Computed values

crystal, space group, theory, volume [Å3/atom]
LaLuSe₃, Cmcm, r2SCAN+rVV10, 26
Cu₃Ti₃I₁₄, P1, r2SCAN+rVV10, 35